Simulation summary

At the PBEsol level, InAl3P3As (Pmm2) (+1.5% biaxial strain in the (001) plane, other dimensions held) shows a wavenumber of the lowest-lying optical phonon at the Brillouin zone centre (negative if imaginary) of 71.76 cm-1, an average high-frequency dielectric constant of 9.346 and a long-wavelength index of refraction (isotropic average) of 3.057. At the r2SCAN level, TaPd5 (C2/m) shows a wavenumber of the lowest-lying optical phonon at the Brillouin zone centre (negative if imaginary) of 102.8 cm-1. At the HSE06 level, Rb2TlI3 (No. 71) shows a wavenumber of the lowest-lying optical phonon at the Brillouin zone centre (negative if imaginary) of 17.84 cm-1. Measurements on unstrained Cu2ZnSnSe4 (I-4) find a thermal conductivity of 3.2 W/(m K). At the r2SCAN level, kesterite Cu2ZnSnSe4 (-2% uniaxial deformation along [001]) shows a wavenumber of the lowest-lying optical phonon at the Brillouin zone centre (negative if imaginary) of 59.65 cm-1, a Tr(κ_L)/3 at room temperature of 6.949 W m⁻¹ K⁻¹, a lattice thermal conductivity κ_⊥ (normal to c) at room temperature of 6.889 W m⁻¹ K⁻¹, a κ_L along the c axis at room temperature of 7.067 W m⁻¹ K⁻¹ and an orientation-averaged phonon thermal conductivity at room temperature for isotopically pure material of 7.019 W m⁻¹ K⁻¹.